Simulation summary

Q: What does GGA-PBEsol give for R-Nb2O5 (C2/m) (+2% uniaxial strain along [010], other dimensions held) (remark: without LO-TO splitting)?
A: The top zone-centre optical mode is 786 cm⁻¹.
In experiments on unstrained Nb2O5 (N, C2/m), the highest zone-centre phonon is 995 cm⁻¹ (298 K).

Q: What does Stillinger-Weber (force field) give for HgZn4Se2Te3 (R3m) (+1.2% uniaxial strain along [11-20]) (remark: without LO-TO splitting)?
A: The top zone-centre optical mode is 313 cm⁻¹.

Q: What does PET-OMat-S (machine-learned potential) give for In3GaAs3Sb (Pm) (+0.75% uniaxial strain along [001]) (remark: without LO-TO splitting)?
A: The top zone-centre optical mode is 209 cm⁻¹.

Task: estimate the DFT-LDA result for kotulskite (PdTe) (P63/mmc) (+1% biaxial strain in the (0001) plane) (remark: without LO-TO splitting).
Answer: top zone-centre optical mode 200 cm⁻¹